Rb2Ni2PoO6 (C2/m); HSE06; calculated minimum direct band gap: 2.56 eV; calculated band gap with SOC: 2.59 eV
Sr2H3B5O11 (C2); HSE06; calculated minimum direct band gap: 7.47 eV; calculated band gap with SOC: 7.38 eV
Li3Ni3FeO8 (P-1); HSE06; calculated minimum direct band gap: 2.35 eV
Sn2TeS6 (P-31m); HSE06; calculated minimum direct band gap: 1.98 eV; calculated band gap with SOC: 1.36 eV; calculated min. direct gap (incl. SOC): 1.80 eV
stannous selenide (Cmcm); r²SCAN+rVV10; calculated minimum direct band gap: 1.03 eV; calculated band gap with SOC: 0.38 eV [observed: SnSe (Pnma): smallest direct gap = 1.3 eV; SnSe (orthorhombic distorted rocksalt): band gap = 0.9 eV]
RbSc2Br6 (C2/m); HSE06; calculated minimum direct band gap: 1.54 eV
AmRe3O12 (P6_3/m); r2SCAN; calculated minimum direct band gap: 0.77 eV; calculated band gap with SOC: 0.46 eV
Sr2DyCu2GaO7 (Ima2); r²SCAN+U (remark: 4f levels left out); calculated minimum direct band gap: 1.90 eV